Computed values

Calculations on NiGa2Al6 [P-62m] with r²SCAN yield a distance between the nearest nickel and aluminum atoms of 2.46 Å and a distance between the nearest gallium and aluminum atoms of 2.58 Å. With r²SCAN, we obtain for Rh6PtSn [C2/m] a shortest Rh–Rh distance of 2.70 Å, a distance between the nearest rhodium and platinum atoms of 2.71 Å and a distance between the nearest rhodium and tin atoms of 2.74 Å. Calculations on Li4MgMnO6 [C2] with r2SCAN+U yield a distance between the nearest manganese and oxygen atoms of 1.88 Å, a distance between the nearest lithium and oxygen atoms of 2.00 Å and a distance between the nearest magnesium and oxygen atoms of 2.03 Å. Calculations on Ca2HgUS6 [R3] with r2SCAN+rVV10 yield a distance between the nearest mercury and sulfur atoms of 2.48 Å, a distance between the nearest uranium and sulfur atoms of 2.49 Å and a distance between the nearest calcium and sulfur atoms of 2.77 Å. Calculations on BaSrMgBi2 [Cmc21] with r2SCAN+rVV10 yield a distance between the nearest magnesium and bismuth atoms of 2.93 Å, a distance between the nearest strontium and bismuth atoms of 3.33 Å and a distance between the nearest barium and bismuth atoms of 3.54 Å. Calculations on La2InSn9 [P4/mmm] with r²SCAN yield a distance between the nearest indium and tin atoms of 3.35 Å, a distance between the nearest lanthanum and tin atoms of 3.35 Å and a shortest Sn–Sn distance of 3.35 Å. Calculations on FrMgCoF6 [Imma] with r2SCAN+U yield a distance between the nearest cobalt and fluorine atoms of 1.89 Å, a distance between the nearest magnesium and fluorine atoms of 1.94 Å and a distance between the nearest francium and fluorine atoms of 3.11 Å. With r²SCAN, we obtain for Sc5Pd2Ga5 [Immm] a distance between the nearest palladium and gallium atoms of 2.52 Å, a shortest Ga–Ga distance of 2.56 Å, a distance between the nearest scandium and gallium atoms of 2.82 Å and a distance between the nearest scandium and palladium atoms of 2.84 Å. With r2SCAN+rVV10, we obtain for Li2CeAcSe4 [P2/m] a distance between the nearest lithium and selenium atoms of 2.88 Å, a distance between the nearest cerium and selenium atoms of 2.98 Å and a distance between the nearest actinium and selenium atoms of 3.07 Å. Calculations on Bi2NiGaO6 [R3] with r2SCAN+U yield a distance between the nearest gallium and oxygen atoms of 1.93 Å, a distance between the nearest nickel and oxygen atoms of 2.05 Å and a distance between the nearest bismuth and oxygen atoms of 2.26 Å. With r²SCAN, we obtain for CaScAlSiO6 [P21/c] a distance between the nearest silicon and oxygen atoms of 1.61 Å, a distance between the nearest aluminum and oxygen atoms of 1.72 Å, a distance between the nearest scandium and oxygen atoms of 1.97 Å and a distance between the nearest calcium and oxygen atoms of 2.33 Å. With r²SCAN, we obtain for LaY5Cu4 [P4/mmm] a distance between the nearest yttrium and copper atoms of 2.96 Å and a shortest La–La distance of 3.48 Å. Calculations on YFeCoP2 [I-4m2] with r²SCAN yield a distance between the nearest cobalt and phosphorus atoms of 2.22 Å, a distance between the nearest iron and phosphorus atoms of 2.22 Å and a distance between the nearest yttrium and phosphorus atoms of 2.99 Å. Calculations on PrSb5O12 [R-3m] with r²SCAN yield a distance between the nearest antimony and oxygen atoms of 1.98 Å and a distance between the nearest praseodymium and oxygen atoms of 2.67 Å. With r2SCAN+rVV10, we obtain for Rb3NbPoSe3 [R3m] a distance between the nearest niobium and selenium atoms of 2.40 Å, a distance between the nearest niobium and polonium atoms of 2.77 Å and a distance between the nearest rubidium and selenium atoms of 3.47 Å. With r²SCAN, we obtain for Cs6PbF8 [R-3] a distance between the nearest lead and fluorine atoms of 2.47 Å and a distance between the nearest cesium and fluorine atoms of 2.97 Å.